| crystal | case | functional | remark | Fermi level above the 4H-SiC VBM at which charge states +2 and 0 have equal formation energy [eV] |
|---|---|---|---|---|
| an O vacancy near the interface of SiO2 on the polar faces of 4H-SiC | 2.6 Å into the amorphous SiO2 from interface 1, the Si face, (0001), of 4H-SiC against SiO2 | r2SCAN | one site in one model; the same calculation in HSE06 missed its lab check | 0.24 |